Computed values

monoclinic strontium selenite(001) surface (P2$_{1}$/m), 18.7 Å thin film by r²SCAN => surface formation energy 0.3 J/m²
hexagonal iron monogermanide(10$\bar{1}$1) surface, 4.8 Å thin film by HSE (remark: doubtful: it includes the strain energy of another functional's geometry) => surface formation energy 1.3 J/m²
rhombohedral Ga$_{4}$PdRh$_{2}$Y(11$\bar{2}$0) surface (R$\bar{3}$m), 6.3 Å thin film by HSE (remark: doubtful: it includes the strain energy of another functional's geometry) => surface formation energy 1.3 J/m²
monoclinic Ga$_{4}$Ag$_{2}$La$_{3}$(010) surface (C2/m), 9.2 Å thin film by PET-OMat-S (machine-learned potential) => surface formation energy 0.9 J/m²
monoclinic SnPb$_{5}$Te$_{6}$(010) surface (C2/m), 13.6 Å thin film by r²SCAN => surface formation energy 0.3 J/m²
rhombohedral Zr$_{3}$N(10$\bar{1}$0) surface (R$\bar{3}$c), 8.1 Å thin film by r2SCAN+D3(BJ)-ATM => surface formation energy 2.3 J/m²
hexagonal BiInSc$_{4}$N$_{2}$(11$\bar{2}$0) surface (P$\bar{6}$m2), 4.9 Å thin film by DFT-LDA (remark: doubtful: it includes the strain energy of another functional's geometry) => surface formation energy 1.6 J/m²
tetragonal Co$_{2}$LaSiP(100) surface (I4mm), 5.9 Å thin film by MACE-MPA-0 (machine-learned potential) => surface formation energy 1.5 J/m²
monoclinic AgRbS$_{3}$(001) surface (C2/c), 7.0 Å thin film by DFT-LDA (remark: doubtful: it includes the strain energy of another functional's geometry) => surface formation energy 0.2 J/m²
tetragonal Ag$_{5}$Au$_{4}$(110) surface (I4/mmm), 18.3 Å thin film by PET-OMat-S (machine-learned potential) => surface formation energy 0.8 J/m²
Ag5In2Sn2 (P-1), (010) surface, 10.2 Å film by PET-OMAD-S (machine-learned potential) => surface formation energy 0.6 J/m²
Ca2AuGa (Amm2), (110) surface, 9.1 Å film by PET-OMAD-S (machine-learned potential) => surface formation energy 0.6 J/m²
U2Co2Sn (P4/mbm), (100) surface, 7.2 Å film by PBEsol+SOC => surface formation energy 1.9 J/m²
LaScTiIr2 (I-4m2), (100) surface, 4.3 Å film by optB86b-vdW (remark: doubtful: it includes the strain energy of another functional's geometry) => surface formation energy 1.5 J/m²
trigonal Ga$_{6}$RhSr$_{2}$(10$\bar{1}$0) surface (P$\bar{3}$m1), 5.2 Å thin film by GGA-PBEsol => surface formation energy 0.6 J/m²
orthorhombic InSc$_{2}$N(001) surface (Cmcm), 9.0 Å thin film by HSE12 (remark: doubtful: it includes the strain energy of another functional's geometry) => surface formation energy 1.0 J/m²
orthorhombic Pd$_{4}$PtMg(100) surface (Cmmm), 5.9 Å thin film by mBEEF (remark: doubtful: it includes the strain energy of another functional's geometry) => surface formation energy 1.6 J/m²
tetragonal TaHfGe(001) surface (P4/nmm), 14.8 Å thin film by r²SCAN => surface formation energy 2.3 J/m²
monoclinic PtSeTe(010) surface (P2$_{1}$/m), 3.9 Å thin film by AM05 (remark: doubtful: it includes the strain energy of another functional's geometry) => surface formation energy 0.7 J/m²
tetragonal W$_{3}$Ta$_{5}$(110) surface (P4/mmm), 11.4 Å thin film by HSE (remark: doubtful: it includes the strain energy of another functional's geometry) => surface formation energy 3.0 J/m²
Ti4WCo3 (P4/mmm), (110) surface, 4.3 Å film by HSE (remark: doubtful: it includes the strain energy of another functional's geometry) => surface formation energy 2.2 J/m²
cubic rhodium(IV) oxide(001) surface (Pa$\bar{3}$), 14.4 Å thin film by r2SCAN+D3(BJ)-ATM => surface formation energy 2.1 J/m²
monoclinic AgCaSr(110) surface (C2/m), 8.1 Å thin film by PET-MAD-S 1.6 (machine-learned potential) => surface formation energy 0.7 J/m²
Ga6P2As3Sb (Cm), (010) surface, 12.0 Å film by GGA-PBEsol => surface formation energy 0.6 J/m²
tetragonal Ti$_{2}$ZrC$_{3}$(110) surface (I4/mmm), 8.9 Å thin film by HSE (remark: doubtful: it includes the strain energy of another functional's geometry) => surface formation energy 1.6 J/m²
Ag2GeTe3 (Cmc21), (110) surface, 13.2 Å film by r2SCAN+SOC (remark: doubtful: it includes the strain energy of another functional's geometry) => surface formation energy 0.2 J/m²
LaCoPdP2 (P4/nmm), (110) surface, 6.2 Å film by r2SCAN+rVV10 => surface formation energy 1.6 J/m²
tetragonal nickel tantalate(001) surface (P4$_{2}$/mnm), 4.5 Å thin film by r²SCAN => surface formation energy 3.0 J/m²
orthorhombic MnCrV$_{3}$(001) surface (Cmcm), 8.1 Å thin film by GGA-PBEsol => surface formation energy 3.2 J/m²
monoclinic SnInPd$_{3}$(100) surface (C2/m), 19.4 Å thin film by GGA-PBEsol => surface formation energy 1.0 J/m²
LaCuO3 (Pbcm), (010) surface, 19.0 Å film by SevenNet-0 (machine-learned potential) => surface formation energy 0.8 J/m²
hexagonal Ni$_{5}$Mo(10$\bar{1}$0) surface (P$\bar{6}$2m), 11.3 Å thin film by r2SCAN+rVV10 => surface formation energy 3.0 J/m²